{"formula": "BaPdGe2", "sg": "#166", "case": "(11-20) slab, slab thickness = 6.4 Å", "xc": "HSE03+SOC", "remark": "doubtful", "electronic density of states near the Fermi level (within about 0.2 eV) [states/eV per atom]": 0.414}
{"formula": "DyCuSb2", "sg": "#129", "xc": "MS-B86bl", "electronic density of states near the Fermi level (within about 0.2 eV) [states/eV per atom]": 0.860, "spin polarization around the Fermi energy [%]": -67.03, "largest single-site spin moment (m_max) [μB]": 4.516}
{"formula": "Pt4CuSn", "sg": "#12", "case": "(010) slab, slab thickness = 9.4 Å", "xc": "DFT (LDA)", "electronic density of states near the Fermi level (within about 0.2 eV) [states/eV per atom]": 0.672}
{"formula": "Mg4ZnGa", "case": "(110) film, about 12 Å thick, with Al for the outermost Ga", "xc": "DFT (PBEsol)", "electronic density of states near the Fermi level (within about 0.2 eV) [states/eV per atom]": 0.477}